Computed values

## W4GaSe8 (space group F-43m)
DFT (PBE) results
density: 8.798 g/cm³
mean distance to the nearest neighbour: 2.476 Å
lattice constant a: 10.28 Å
mean distance from the Se site to its first shell of neighbours: 2.598 Å

## orthorhombic EuAg3Hg2 (space group Cmmm)
DFT (PBEsol) results
density: 11.09 g/cm³
mean distance to the nearest neighbour: 2.885 Å
lattice constant a: 5.835 Å
lattice constant b: 9.678 Å
lattice constant c: 4.650 Å
mean distance from the Hg site to its 8 nearest neighbours: 2.877 Å